Calculated properties

HISS predicts that tetragonal MoRh in #123 has a lowest Γ-point phonon frequency excluding acoustic modes (imaginary reported as negative) of 159.2 cm^-1.
r2SCAN meta-GGA predicts that orthorhombic CdCu2GeS2Se2 in #42 has an average volume per atom of 21.4 Å³/atom.